Task: estimate the DFT (r2SCAN) result for Sr3Rh2P (R-3c).
Answer: optical reflectivity R at 450 nm 42 %, optical reflectivity R at 550 nm 38 %, optical reflectivity R at 633 nm 40 % and optical reflectivity R at 650 nm 41 %

Q: What does DFT (r2SCAN) give for monoclinic Y6AsN2S2 (C2/m, #12)?
A: The optical reflectivity R at 450 nm is 27 %, the optical reflectivity R at 550 nm is 26 %, the optical reflectivity R at 633 nm is 38 % and the optical reflectivity R at 650 nm is 40 %.

Task: estimate the DFT (r2SCAN) result for Cu3SbSe4 (I-42m).
Answer: optical reflectivity R at 450 nm 34 %, optical reflectivity R at 550 nm 31 %, optical reflectivity R at 633 nm 31 % and optical reflectivity R at 650 nm 31 %

Q: What does DFT (r2SCAN) give for tetragonal InTiZr2O (P4/mmm, #123)?
A: The optical reflectivity R at 450 nm is 53 %, the optical reflectivity R at 550 nm is 58 %, the optical reflectivity R at 633 nm is 56 % and the optical reflectivity R at 650 nm is 57 %.

Task: estimate the DFT (r2SCAN) result for rhombohedral AuPd2Ge4 (R-3m, #166).
Answer: optical reflectivity R at 450 nm 64 %, optical reflectivity R at 550 nm 65 %, optical reflectivity R at 633 nm 61 % and optical reflectivity R at 650 nm 61 %

Q: What does DFT (r2SCAN) give for monoclinic Mg8ScY2 (C2/m, #12)?
A: The optical reflectivity R at 450 nm is 63 %, the optical reflectivity R at 550 nm is 62 %, the optical reflectivity R at 633 nm is 64 % and the optical reflectivity R at 650 nm is 65 %.

Task: estimate the DFT (r2SCAN) result for orthorhombic Zn5Ni5La2 (Pmmm, #47).
Answer: optical reflectivity R at 450 nm 49 %, optical reflectivity R at 550 nm 50 %, optical reflectivity R at 633 nm 56 % and optical reflectivity R at 650 nm 58 %

Q: What does DFT (r2SCAN) give for tetragonal Au3PtLa2Ge4 (P-4m2, #115)?
A: The optical reflectivity R at 450 nm is 50 %, the optical reflectivity R at 550 nm is 52 %, the optical reflectivity R at 633 nm is 55 % and the optical reflectivity R at 650 nm is 55 %.

Task: estimate the DFT (r2SCAN) result for cubic GaPt7 (Fm-3m, #225).
Answer: optical reflectivity R at 450 nm 63 %, optical reflectivity R at 550 nm 68 %, optical reflectivity R at 633 nm 69 % and optical reflectivity R at 650 nm 70 %

Task: estimate the DFT (r2SCAN) result for orthorhombic AlGaAgZr (Pmmm, #47).
Answer: optical reflectivity R at 450 nm 51 %, optical reflectivity R at 550 nm 48 %, optical reflectivity R at 633 nm 46 % and optical reflectivity R at 650 nm 46 %

Task: estimate the DFT (r2SCAN) result for hexagonal Al3Mg2B10 (P6/mmm, #191).
Answer: optical reflectivity R at 450 nm 48 %, optical reflectivity R at 550 nm 42 %, optical reflectivity R at 633 nm 40 % and optical reflectivity R at 650 nm 41 %

Task: estimate the DFT (r2SCAN) result for tetragonal CuZrHf4 (P4/mmm, #123).
Answer: optical reflectivity R at 450 nm 50 %, optical reflectivity R at 550 nm 53 %, optical reflectivity R at 633 nm 61 % and optical reflectivity R at 650 nm 61 %

Q: What does DFT (r2SCAN) give for Hf3AlB4 (Pmmm)?
A: The optical reflectivity R at 450 nm is 51 %, the optical reflectivity R at 550 nm is 48 %, the optical reflectivity R at 633 nm is 48 % and the optical reflectivity R at 650 nm is 48 %.

Task: estimate the DFT (r2SCAN) result for tetragonal Ga7Ba2Ge (P-4m2, #115).
Answer: optical reflectivity R at 450 nm 61 %, optical reflectivity R at 550 nm 59 %, optical reflectivity R at 633 nm 58 % and optical reflectivity R at 650 nm 58 %

Task: estimate the DFT (r2SCAN) result for VMn3Co4 (I4/mmm).
Answer: optical reflectivity R at 450 nm 54 %, optical reflectivity R at 550 nm 59 %, optical reflectivity R at 633 nm 60 % and optical reflectivity R at 650 nm 60 %

Q: What does DFT (r2SCAN) give for tetragonal Ga2Pd7Zr (I4/mmm, #139)?
A: The optical reflectivity R at 450 nm is 58 %, the optical reflectivity R at 550 nm is 61 %, the optical reflectivity R at 633 nm is 60 % and the optical reflectivity R at 650 nm is 59 %.

Q: What does DFT (r2SCAN) give for hexagonal Fe3CrSc2 (P6_3/mmc, #194)?
A: The optical reflectivity R at 450 nm is 52 %, the optical reflectivity R at 550 nm is 55 %, the optical reflectivity R at 633 nm is 55 % and the optical reflectivity R at 650 nm is 55 %.

Task: estimate the DFT (r2SCAN) result for monoclinic Cu2PdMg8 (C2/m, #12).
Answer: optical reflectivity R at 450 nm 78 %, optical reflectivity R at 550 nm 79 %, optical reflectivity R at 633 nm 79 % and optical reflectivity R at 650 nm 78 %

Task: estimate the DFT (r2SCAN) result for SrIr6Ge3Si (P-6m2).
Answer: optical reflectivity R at 450 nm 46 %, optical reflectivity R at 550 nm 51 %, optical reflectivity R at 633 nm 52 % and optical reflectivity R at 650 nm 52 %

Q: What does DFT (r2SCAN) give for Sr3Hf2ZrAs6 (C2/m)?
A: The optical reflectivity R at 450 nm is 27 %, the optical reflectivity R at 550 nm is 43 %, the optical reflectivity R at 633 nm is 44 % and the optical reflectivity R at 650 nm is 44 %.

Q: What does DFT (r2SCAN) give for monoclinic Ga12Zn3Ag (C2/m, #12)?
A: The optical reflectivity R at 450 nm is 87 %, the optical reflectivity R at 550 nm is 85 %, the optical reflectivity R at 633 nm is 87 % and the optical reflectivity R at 650 nm is 87 %.

Task: estimate the DFT (r2SCAN) result for orthorhombic PdRuNb14 (Cmmm, #65).
Answer: optical reflectivity R at 450 nm 58 %, optical reflectivity R at 550 nm 64 %, optical reflectivity R at 633 nm 67 % and optical reflectivity R at 650 nm 67 %

Task: estimate the r²SCAN+rVV10 result for rhombohedral Sn3S4 (R-3m, #166).
Answer: optical reflectivity R at 450 nm 41 %, optical reflectivity R at 550 nm 32 %, optical reflectivity R at 633 nm 23 % and optical reflectivity R at 650 nm 21 %

Task: estimate the DFT (r2SCAN) result for tetragonal NbTiSi2As2 (P4mm, #99).
Answer: optical reflectivity R at 450 nm 54 %, optical reflectivity R at 550 nm 50 %, optical reflectivity R at 633 nm 48 % and optical reflectivity R at 650 nm 48 %

Q: What does DFT (r2SCAN) give for monoclinic Nb4Ta5Ti (C2/m, #12)?
A: The optical reflectivity R at 450 nm is 48 %, the optical reflectivity R at 550 nm is 43 %, the optical reflectivity R at 633 nm is 53 % and the optical reflectivity R at 650 nm is 57 %.

Task: estimate the r²SCAN+rVV10 result for trigonal GaSb4Te7 (P-3m1, #164).
Answer: optical reflectivity R at 450 nm 72 %, optical reflectivity R at 550 nm 68 %, optical reflectivity R at 633 nm 65 % and optical reflectivity R at 650 nm 65 %

Task: estimate the DFT (r2SCAN) result for tetragonal AgIrSr2N (P4/mmm, #123).
Answer: optical reflectivity R at 450 nm 44 %, optical reflectivity R at 550 nm 50 %, optical reflectivity R at 633 nm 53 % and optical reflectivity R at 650 nm 53 %

Q: What does r²SCAN+rVV10 give for tetragonal ZnCoLa2Sb (P4/mmm, #123)?
A: The optical reflectivity R at 450 nm is 48 %, the optical reflectivity R at 550 nm is 45 %, the optical reflectivity R at 633 nm is 48 % and the optical reflectivity R at 650 nm is 48 %.

Task: estimate the DFT (r2SCAN) result for cubic ZnPtMn2 (F-43m, #216).
Answer: optical reflectivity R at 450 nm 40 %, optical reflectivity R at 550 nm 46 %, optical reflectivity R at 633 nm 46 % and optical reflectivity R at 650 nm 47 %

Task: estimate the DFT (r2SCAN) result for trigonal Ga2Pt2SrBa (P-3m1, #164).
Answer: optical reflectivity R at 450 nm 50 %, optical reflectivity R at 550 nm 55 %, optical reflectivity R at 633 nm 49 % and optical reflectivity R at 650 nm 49 %

Q: What does DFT (r2SCAN) give for ScZr2TiCo2 (Ibam)?
A: The optical reflectivity R at 450 nm is 53 %, the optical reflectivity R at 550 nm is 54 %, the optical reflectivity R at 633 nm is 54 % and the optical reflectivity R at 650 nm is 54 %.

Q: What does DFT (r2SCAN) give for tetragonal Co3Y2P4 (P-4m2, #115)?
A: The optical reflectivity R at 450 nm is 44 %, the optical reflectivity R at 550 nm is 43 %, the optical reflectivity R at 633 nm is 47 % and the optical reflectivity R at 650 nm is 47 %.